Computed values

compound & space group & case & theory & remark & result \\
\hline
NiCu$_4$ & R$\bar{3}$m, no. 166 & +1.2% [1$\bar{1}$00]/[0001] shear strain & EAM (force field) & - & E$_{strain}$ 0.247 meV atom⁻¹; shear stress component 0.564 GPa \\
Fe$_4$Co$_3$Ni & Pmm2, no. 25 & (010) biaxial strain, ε = +2% & EAM (force field) & - & E$_{strain}$ 7.920 meV atom⁻¹; mean in-plane stress (negative in compression) 5.288 GPa \\
W$_3$S$_4$Se$_2$ & - & free-standing 2D crystal, biaxially strained in plane by +4.5% & Stillinger-Weber (force field) & - & E$_{strain}$ 51.14 meV atom⁻¹; mean normal membrane stress (tension positive) 5.627 N/m \\
Sc$_2$GeHfO$_7$ & Cm, no. 8 & (001) biaxial strain, ε = +1% & PET-MAD-S 1.6 (machine-learned potential) & - & E$_{strain}$ 1.996 meV atom⁻¹; mean in-plane stress (negative in compression) 2.309 GPa \\
TiSiC2 & Cm & -2.4% biaxial strain in the (001) plane & PET-OMat-S (machine-learned potential) & - & E$_{strain}$ 13.95 meV atom⁻¹; mean in-plane stress (negative in compression) -7.972 GPa \\
zinc-blende cadmium telluride & F$\bar{4}$3m, no. 216 & +1% (110) biaxial strain, out-of-plane dimension fixed & GGA-PBE & - & E$_{strain}$ 1.890 meV atom⁻¹; mean in-plane stress (negative in compression) 0.813 GPa \\
Ti5HfCN5 & Cm & -0.5% uniaxial strain along [100] & PET-MAD-S 1.6 (machine-learned potential) & - & E$_{strain}$ 0.348 meV atom⁻¹; uniaxial stress (tension positive) -2.249 GPa \\
HfW2TiO8 & Pm & -3% uniaxial strain along [010] & PET-OMat-S (machine-learned potential) & doubtful: it relaxed to a cell whose proportions differ from the given one's by over 8% & E$_{strain}$ 9.075 meV atom⁻¹; uniaxial stress (tension positive) -7.768 GPa \\
WMo & Cmmm & -2% biaxial strain in the (001) plane & EAM (force field) & - & E$_{strain}$ 21.42 meV atom⁻¹; mean in-plane stress (negative in compression) -11.28 GPa \\
WMoN$_2$ & P3m1, no. 156 & (0001) biaxial strain, ε = +3% & PET-OMat-S (machine-learned potential) & - & E$_{strain}$ 38.80 meV atom⁻¹; mean in-plane stress (negative in compression) 18.91 GPa \\
cubic barium titanate & - & +2.4% (001) biaxial strain, out-of-plane dimension fixed & GGA-PBEsol & - & E$_{strain}$ 17.00 meV atom⁻¹; mean in-plane stress (negative in compression) 8.896 GPa \\
ZrTiO4 & C2/m & -1.5% biaxial strain in the (001) plane, other dimensions held & rigid-ion Morse (force field) & - & E$_{strain}$ 8.614 meV atom⁻¹; mean in-plane stress (negative in compression) -7.452 GPa \\
Cd$_2$SeTe & P3m1, no. 156 & (0001) biaxial strain, ε = +2.25% & LAK & - & E$_{strain}$ 6.238 meV atom⁻¹; mean in-plane stress (negative in compression) 1.432 GPa \\
SnSi7 & P-43m & -0.5% biaxial strain in the (001) plane & GGA-PBE & - & E$_{strain}$ 0.510 meV atom⁻¹; mean in-plane stress (negative in compression) -0.736 GPa \\
HfAsI & P3m1, no. 156 & (0001) biaxial strain, ε = -2% & PET-OMAD-S+D3(BJ) (machine-learned potential) & - & E$_{strain}$ 7.334 meV atom⁻¹; mean in-plane stress (negative in compression) -2.409 GPa \\
NbSiC$_2$ & P3m1, no. 156 & +2% axial strain along [11$\bar{2}$0] at fixed cross-section & PET-OMAD-S (machine-learned potential) & - & E$_{strain}$ 5.003 meV atom⁻¹; uniaxial stress (tension positive) 6.407 GPa \\